First-principles data

VFe3Co4 (Im-3m) by DFT-r2SCAN -> bulk elastic modulus 198 GPa
TlBa2Ga3Te2Se6 (P2/m) by DFT-r2SCAN -> bulk elastic modulus 26 GPa
Ca4PtGe3 (Imm2) by DFT-r2SCAN -> bulk elastic modulus 53 GPa
Ti5CN3 (R-3m) by DFT-r2SCAN -> bulk elastic modulus 253 GPa
Hf4Ni3Pd9 (P-6m2) by DFT-r2SCAN -> bulk elastic modulus 196 GPa
WPd3 (P63/mmc), no spin by DFT-r2SCAN -> bulk elastic modulus 241 GPa
K2ZnZrSe3S (Cm) by r²SCAN+rVV10 -> bulk elastic modulus 41 GPa
Sc4Sb2O (I4/mmm) by DFT-r2SCAN -> bulk elastic modulus 90 GPa
Sc3AlO6 (R-3) by DFT-r2SCAN -> bulk elastic modulus 194 GPa
CTGS (CTGS) by DFT-r2SCAN -> bulk elastic modulus 113 GPa
Ag4MoO5 (I-4) by r²SCAN+U -> bulk elastic modulus 37 GPa
Pd2GaSb (P21/c) by DFT-r2SCAN -> bulk elastic modulus 116 GPa
Ti4Au4C3 (R-3m) by DFT-r2SCAN -> bulk elastic modulus 174 GPa
Pd5Tl (C2/m) by DFT-r2SCAN -> bulk elastic modulus 158 GPa
La5AuTe4 (C2/m) by r²SCAN+rVV10 -> bulk elastic modulus 59 GPa
Ba2NiF6 (I4/mmm) by r²SCAN+U+rVV10 -> bulk elastic modulus 73 GPa
NaSc6HfTa2C6F6 (C2/m) by DFT-r2SCAN -> bulk elastic modulus 77 GPa
Cd13In2Se16 (I-42m) by r²SCAN+rVV10 -> bulk elastic modulus 43 GPa
BaSr2(AsO4)2 (R-3m) by DFT-r2SCAN -> bulk elastic modulus 87 GPa
RuGaAl (P4/nmm) by DFT-r2SCAN -> bulk elastic modulus 183 GPa
BaHgSe (P63/mmc) by r²SCAN+rVV10 -> bulk elastic modulus 37 GPa
KBa5BiZn3Ge5O19(O2) (P21) by DFT-r2SCAN -> bulk elastic modulus 68 GPa
AgTiP2S6 (C2) by r²SCAN+rVV10 -> bulk elastic modulus 30 GPa
Mg4Pd5Be (Cmmm) by DFT-r2SCAN -> bulk elastic modulus 111 GPa
copper(II) chromate (P21/m) by r²SCAN+rVV10 -> bulk elastic modulus 65 GPa
TiAs2O7 (P21/c) by DFT-r2SCAN -> bulk elastic modulus 31 GPa
YMo15C8 (P1) by DFT-r2SCAN -> bulk elastic modulus 281 GPa
MnGeO4 (Pnma) by r²SCAN+rVV10 -> bulk elastic modulus 211 GPa
Zn3Be4O7 (Cmc21) by DFT-r2SCAN -> bulk elastic modulus 186 GPa
Cd2P3Cl (C2/c) by r²SCAN+rVV10 -> bulk elastic modulus 53 GPa
MgFeAl2Cr2O8 (Imm2) by DFT-r2SCAN -> bulk elastic modulus 197 GPa
NaNi2AlO6 (P2/m) by r²SCAN+U+rVV10 -> bulk elastic modulus 70 GPa